Simulation summary

gallium zinc oxide (amorphous, 1 Ga per 5 Zn), Zn atom (bonded to 4 O; 3.09 Å from the defect) at an O vacancy holding one H (charge -1; as H on metal; the missing O was bonded to 1 Ga and 3 Zn; nearest metals Ga at 1.7 Å, Zn at 1.8 Å, Zn at 2.3 Å, Zn at 2.6 Å and Zn at 3.1 Å)
functional: r2SCAN
remark: not checked against measurements; a learned potential made the glass; it may ionize in a larger cell; metals trap two of the electrons, and in HSE06 such forms are almost never as stable as charge +1; without the cell's charged background, about 0.2 eV higher per unit of positive charge; with the core hole its sign may differ
ΔEB(Zn 1s, initial state) with respect to the pristine-film Zn average: -0.14 eV
change in the atom's initial-state Zn 1s binding energy on introducing the defect: -0.41 eV

indium zinc oxide (amorphous, 1 In per 2 Zn), Zn atom (with a share of the trapped electrons; neighbours O at 1.92 and 1.98 Å; nearest metal Zn at 2.40 Å; 2.07 Å from the defect) at an O vacancy holding one H (charge -1; as H on metal; the missing O was bonded to 1 In and 3 Zn; nearest metals Zn at 1.9 Å, Zn at 2.1 Å, In at 2.3 Å, Zn at 2.4 Å and Zn at 2.8 Å)
functional: r2SCAN
remark: not checked against measurements; a learned potential made the glass; it may ionize in a larger cell; metals trap two of the electrons, and in HSE06 such forms are almost never as stable as charge +1; without the cell's charged background, about 0.2 eV higher per unit of positive charge; with the core hole its sign may differ
ΔEB(Zn 1s, initial state) with respect to the pristine-film Zn average: 0.69 eV
change in the atom's initial-state Zn 1s binding energy on introducing the defect: 0.02 eV